{"compound": "am-Ga2O3", "system": "Ga atom (bonded to 4 O at 1.84 to 1.86 Å) (the higher in coupling of 2 such), melt-quench model no. 7, without defects", "method": "r²SCAN", "remark": "such values missed their lab check; a learned potential made the glass", "quadrupole interaction constant C_Q of the ⁷¹Ga nucleus [MHz]": 11.3, "EFG asymmetry parameter η": 0.52}
{"compound": "gaseous Cu2(C6H6F9O3P)4(O2CCF3)2 in the saturated vapor over solid Cu2(C6H6F9O3P)4(O2CCF3)2 (C6H6F9O3P has SMILES FC(F)(F)COP(OCC(F)(F)F)OCC(F)(F)F)", "system": "molecular crystal, sp. gr. P21/c, Z_prim = 2, one ordered configuration of the disordered crystal", "method": "rev-vdW-DF2", "remark": "this method missed its lab check on differences between like compounds; melting and decomposition are ignored; this method overstates metal-organics' vapor pressures, on average over tenfold; a very soft mode may overstate the entropy and pressure; this functional's sublimation energies depend on the pseudopotentials", "yi at T_sat(1 Torr)": 0.099}
{"compound": "O vacancy with added N near the amorphous HfO2/amorphous In2O3 interface", "system": "z = 1.0 Å into amorphous HfO2, with z = 0 at interface 1", "method": "HSE06", "remark": "one site in one model; a lower structure may be missing; the defect moves or rebonds away from this site; includes a wider rearrangement of the stack; not checked against measurements", "passivation reaction energy referenced to N2 molecules, with the Fermi level at mid-gap of amorphous In2O3 (negative = exothermic) [eV]": 0.45, "energy change on passivation from NH3, evolving 3/2 H2, with the Fermi level at midgap of amorphous In2O3 (exothermic < 0) [eV]": 1.56}
{"compound": "Si(OH)F2-CH2SiH3 Si-C bond oxidation by the anion HO2⁻ in aqueous solution, cluster model of SiC or SiCO", "system": "explicit solvation by 3 extra waters, 1 molar etchant, oxidation in more than one elementary step", "method": "ωB97M-V/SMD//B3LYP-D4", "remark": "this method missed its lab check", "ΔG of the reactant complex vs. separated reactants (25 °C) [kJ/mol]": -23.9, "activation free energy from the separated reactants to the first transition state (Si–O bond formation) at 25 °C [kJ/mol]": 11.7, "free energy ΔG of the reaction intermediate referenced to infinitely separated reactants (adduct, 25 °C) [kJ/mol]": -20.5, "Gibbs free energy of the product complex relative to the separated reactants at 25 °C [kJ/mol]": -347.7}
{"compound": "amorphous oxide of Ga and Zn in the atomic ratio 2:1", "system": "Ga atom (bonded to 4 O; 3.49 Å from the defect) at an O vacancy (charge 0; the missing O was bonded to 3 Ga; nearest metals Ga at 1.4 Å, Ga at 1.9 Å, Ga at 2.7 Å, Zn at 3.2 Å and Ga at 3.5 Å)", "method": "r²SCAN", "remark": "not checked against measurements; a learned potential made the glass; with the core hole its sign may differ", "initial-state Ga 1s binding energy relative to the average for gallium in the defect-free film [eV]": 0.27, "ΔEB(Ga 1s, initial state) with respect to the same site in the defect-free cell [eV]": 0.14}
{"compound": "gas-phase silylation MoO2(acac)2 + SiHCl3 → MoO2(SiCl3)(acac) + Hacac", "system": "Hacac: acetylacetone (enol), acac: acetylacetonate", "method": "r2SCAN-D4//ωB97X-D3(BJ)", "remark": "not checked against measurements; a far lower saddle may exist", "activation enthalpy at 298 K relative to the separated reactants on the singlet surface [kJ/mol]": 181.0}
{"compound": "clean W(110) + 7.1 H/nm²", "system": "recoil ejection of W from the surface, kick along the outward normal to W, 10 W-W and 3 W-H bonds to the surface, 1.07 Å below the highest atom, 0.85 nm² cell at 0 K", "method": "r2SCAN molecular dynamics", "remark": "this method missed its lab check on differences between elements' cohesive energies; the free atom's calculated spin isn't the real one's; it probably has to squeeze past another atom", "threshold recoil energy [eV]": 10.9, "recoil-threshold to frozen-atom-removal energy ratio": 1.07}
{"compound": "bond scission of adsorbed CH3CH2CH that gives CH3CH2C* and H* on iridium (100)", "method": "rev-vdW-DF2", "remark": "this method missed its lab check", "Ea from the adsorbed reactant [eV]": 0.16}
{"compound": "one oxygen atom introduced into the amorphous Ru46W28N26 structure", "system": "one cell, most stable site, distances to neighboring W atoms 1.95, 2.11 and 2.15 Å, without ZPE correction", "method": "r²SCAN", "remark": "not checked against measurements; a site's energy may be too low, if the glass itself settled; a most stable site has a host atom moved to another place, and a lower one may have been missed; a learned potential made the glass", "incorporation energy per atom at the most stable site (triplet O2 gas reference) [eV]": -2.58}
{"compound": "InGaZnO4 (amorphous, quench rate = 3 K/ps)", "system": "O atom (bonded to 1 In, 1 Ga and 2 Zn at 1.92 to 2.23 Å), melt-quench model no. 6, without defects", "method": "HSE06 on r2SCAN geometries", "remark": "such values missed their lab check; a learned potential made the glass", "¹⁷O quadrupolar coupling constant C_Q [MHz]": 3.16}
{"compound": "gas-phase oxidative addition IrCp + CH3CH2I → Ir(C2H5)CpI", "method": "PW6B95-D3(BJ)//ωB97X-D3(BJ)", "remark": "the same calculation in ωB97M-V missed its lab check on transition metals' reaction enthalpies; strong spin-orbit coupling is left out", "enthalpy change from reactants to products at 298 K [kJ/mol]": -384.4}
{"compound": "V_O defect in amorphous In-Ga oxide, In/Ga = 2/1", "system": "Fermi level at the conduction band edge, relative to ½O2", "method": "HISS", "remark": "a learned potential made the glass; not checked against measurements", "std. dev. over samples of the combined lowest formation energy and long-range migration barrier, charge +2 [eV]": 0.31}
{"compound": "amorphous SiO2 with a surface OH density of 4.1 nm⁻²", "system": "etch step (*O)3SiF + HF(g) + iPrOH(g) → (*O)2SiF2 + *OH + CH3(CH(CH3)(OH))(g) (HF breaking the Si-O back bond, with iPrOH as the proton's relay), at the silicon atom that originally has one 1.58 Å Si-F bond and 1.60, 1.61 and 1.63 Å Si-O bonds, losing the 1.61 Å bond, 1.45 nm² per cell", "method": "transition-state theory on HSE06-D3(BJ)//r2SCAN+rVV10 with a ωB97M-V cluster correction", "remark": "r2SCAN+rVV10 missed its lab check on barriers; a higher saddle may lie on the way; one patch of a glass that a learned potential made; one site of one small amorphous model; the reference surface relaxed to a lower form; the surface is metastable, as it has a lower form", "log10 of the forward rate constant (s⁻¹) at 25 °C, starting from the adsorbed reactant": -6.5, "log10 of the forward rate constant (s⁻¹) at 250 °C, starting from the adsorbed reactant": 1.5, "log10 of the forward rate constant (s⁻¹) at 600 °C, starting from the adsorbed reactant": 5.7}
{"compound": "hydroxyl-covered (0001) face of alpha-Al2O3 bearing 15.3 bridged OH groups per square nanometre", "system": "surface O atom (bonded to 2 Al, and to Al of the adsorbate; accepting an H bond from O; level with the adsorbate-free surface's top heavy atom) beside the adsorbed product of the step O-AlMe2* + H2O2 → O-AlMe(OMe)* + H2O (earlier: AlMe3 monomer binds at O-H and loses Me as CH4), adsorption density 0.73 nm⁻²", "method": "r2SCAN ΔSCF on r2SCAN+rVV10 geometries", "remark": "its lab check passed, but had no case like this; the product may have lower forms", "BE(O 1s) relative to E_vac of the surface prior to adsorption (single-line experimental calibration) [eV]": 534.12, "O 1s core-level shift with respect to the substrate line [eV]": -0.12, "initial-state contribution to the O 1s core-level shift relative to the substrate peak [eV]": -0.45, "O 1s core-level shift from the substrate line (final-state part only) [eV]": 0.33}
{"compound": "gas-phase dissociation Co(CO)2(NO)(PMe3)⁺ → Co(CO)(NO)(PMe3)⁺ + CO", "method": "ωB97M-V//ωB97X-D3(BJ)", "remark": "not checked against measurements; far from the other functionals; spin-contaminated", "reaction energy for dissociation at 0 K [eV]": 0.85}
{"compound": "gallium(III) antimonide (GaSb)", "space_group": "F-43m, cubic", "system": "primary knock-on antimony atom, single 8.29 eV recoil event, 4 Ga nearest neighbours, 144-atom supercell at 0 K, initial velocity ~3° from [-1-1-1] and 3° from the vector to one of those neighbours, aimed to miss the Ga atom 2.6 Å ahead by 0.1 Å", "method": "r2SCAN molecular dynamics", "kinetic energy of the primary knock-on atom at 78.62 fs [eV]": 0.17, "kinetic energy of the primary knock-on atom at 116.84 fs [eV]": 0.12, "kinetic energy of the primary knock-on atom at 172.91 fs [eV]": 0.00, "kinetic energy of the primary knock-on atom at 255.41 fs [eV]": 0.09, "kinetic energy of the primary knock-on atom at 382.91 fs [eV]": 0.09, "kinetic energy of the primary knock-on atom at 577.91 fs [eV]": 0.01}
{"compound": "amorphous multicomponent oxide with In, Ga and Zn cations in a mole ratio of 2:1:1", "system": "O atom (bonded to 1 In, 1 Ga and 1 Zn; 2.27 Å from the defect) at an O vacancy with one H 2.2 Å away (charge -1; as H on metal; the missing O was bonded to 1 In and 2 Ga; the metals nearest to the vacant site are Ga at 1.0 Å, Ga at 1.8 Å, In at 2.7 Å, In at 3.0 Å and Zn at 3.4 Å)", "method": "r²SCAN", "remark": "not checked against measurements; a learned potential made the glass; metals trap two of the electrons, and in HSE06 such forms are almost never as stable as charge +1; without the cell's charged background, about 0.2 eV higher per unit of positive charge; with the core hole its sign may differ", "initial-state O 1s binding energy relative to the average for oxygen in the defect-free film [eV]": -0.01, "ΔEB(O 1s, initial state) with respect to the same site in the defect-free cell [eV]": 0.44}
{"compound": "slab of AlN(10-10) with one OH adsorbed at each top-layer Al site and one H at each top-layer N site", "system": "etch step *Al + *OH + HI(g) → *Al-I + H2O(g) (HI turning OH into H2O), lateral cell size: 0.93 nm²", "method": "r2SCAN+rVV10", "remark": "not checked against measurements; a higher saddle may lie on the way; no saddle was found; the surface is metastable, as it has a lower form", "activation energy barrier with the start of the path taken as zero [eV]": 0.89}
{"compound": "C", "space_group": "Fd-3m", "system": "S on C's site, charge +1, 1 unpaired electron", "method": "r2SCAN + T-matrix", "remark": "not checked against measurements; leaves out scattering by the defect's spin or reorientation", "lowest phonon scattering resonance frequency (sharp or broad) from phase-shift analysis [THz]": 12}
{"compound": "Si(100)-(2×1), with one OH and one H on each dimer, and every OH on the same side of the row", "system": "band of the rock of CH3 bonded to C (mixed with the rock of CH3 bonded to N; the highest in wavenumber of 3 such; 2 modes per cell) at the reacting site after the step O-H* + Hf(NEtMe)4 → O-Hf(NEtMe)3* + HNEtMe, 1.2 nm² cell", "method": "GGA-PBEsol", "remark": "the product may have lower forms", "intensity-weighted average harmonic wavenumber [1/cm]": 1059}
{"compound": "silicon vacancy close to the Si(111)/Si3N4 interface", "system": "0.7 Å into the Si from interface 1, at a site bonded to 1 N + 3 Si", "method": "HSE06", "remark": "one site in one model; the defect moves or rebonds away from this site; includes a wider rearrangement of the stack; this method missed its lab check; includes rebonding", "E − Ev of Si for the vertical +2 → +1 transition [eV]": 1.07, "reorganization energy in the final charge state, q = +2 → +1 [eV]": 0.62, "E − Ev of Si for the vertical +1 → +2 transition [eV]": -0.17, "reorganization energy in the final charge state, q = +1 → +2 [eV]": 0.62, "mass-weighted structural difference between the equilibrium geometries in charge states +2 and +1 [amu^½ Å]": 4.3}
{"compound": "zinc-blende GaP", "space_group": "F-43m", "system": "interstitial Pt, with the pure elements as reservoirs", "method": "r2SCAN with HSE06 band edges", "remark": "a lower state may be missing; not checked against measurements", "defect formation energy at mid-gap [eV]": 2.01, "lowest-formation-energy charge state at midgap [e]": 0.00}
{"compound": "reaction Ru(chd)(CO)3* → Ru(cyclo[CH2CHCHCHCHCH])(CO)3* + H* on Ru(10-15)", "system": "chd: 1,3-cyclohexadiene", "method": "r2SCAN+rVV10//rev-vdW-DF2", "remark": "this method puts whole depositions too far uphill; an adsorbate's ring lies on the surface, and has nearly left its metal", "reaction energy at infinite separation of the adsorbed species [eV]": -0.95}
{"compound": "tetragonal P42/nmc HfO2 with La substituting 12.5% of the cation sites and charge-compensating vacancies on 3.12% of the O sites", "system": "on a (001) polar-phase template at -2% epitaxial strain, in its own energetically favored orientation, one Hf28La4O62 quasirandom configuration", "method": "HSE06 on r2SCAN+rVV10 geometries", "remark": "not checked against measurements; the polar phase is strongly distorted; the tetragonal cell is distorted, and is tetragonal only on average", "highest occupied level relative to that of the polar Pca2_1 film, aligned at the anions [eV]": -0.13, "conduction-band-minimum shift from the polar Pca21 film's value, anion-aligned [eV]": -0.06}